First-principles data

Hf$_3$WO$_8$ (space group Pmmm) by r2SCAN (remark: doubtful: it includes the strain energy of another functional's geometry) -> formation energy from the elements -3.24 eV per atom
orthorhombic cesium lead chloride (space group Pnma) by PBE -> formation energy from the elements -1.56 eV per atom
YInGa2O6 (space group R3) by PBEsol -> formation energy from the elements -2.28 eV per atom
Ta5NbN6 (space group P-6) by PET-OMAD-S (machine-learned potential) -> formation energy from the elements -1.32 eV per atom
YIn$_2$AlN$_4$ (space group I-4m2) by PET-MAD-S 1.6 (machine-learned potential) -> formation energy from the elements -0.67 eV per atom
TaNbW$_2$Al$_{12}$ (space group Pmmm) by PET-OMat-S (machine-learned potential) -> formation energy from the elements -0.26 eV per atom
IrCo$_2$ (space group C2/m) by MACE-MPA-0 (machine-learned potential) -> formation energy from the elements 0.05 eV per atom
W$_3$Mo$_5$N$_8$ (space group C2/m) by r2SCAN -> formation energy from the elements -0.41 eV per atom
Ta$_2$WZrSi$_4$ (space group Pmm2) by TPSS (remark: doubtful: it includes the strain energy of another functional's geometry) -> formation energy from the elements -0.28 eV per atom
orthorhombic rubidium dihydrogen phosphate by MACE-MPA-0 (machine-learned potential) -> formation energy from the elements -2.01 eV per atom; vs experimental value: RbH2PO4 (I-42d): formation enthalpy = -1562.9 kJ/mol (298 K)
AgPbSn (space group Fmmm) by LDA -> formation energy from the elements 0.01 eV per atom
Fe$_3$PtCo (space group P4mm) by PBE (remark: doubtful: it includes the strain energy of another functional's geometry) -> formation energy from the elements -0.08 eV per atom
NbO2 (space group Fm-3m) by PBEsol -> formation energy from the elements -2.47 eV per atom; vs experimental value: Nb2O4 (I41/a): formation enthalpy = -387.8 kcal/mol, or -2.803 eV/atom (298 K)
Ge3Si3N8 (space group P-6) by PBE (remark: doubtful) -> formation energy from the elements -0.56 eV per atom
Ga$_5$AlN$_4$P$_2$ (space group P3m1) by PBE+D4 (remark: doubtful: it includes the strain energy of another functional's geometry) -> formation energy from the elements -0.45 eV per atom
Hg$_4$SeTe$_3$ (space group P-4m2) by PBE -> formation energy from the elements -0.17 eV per atom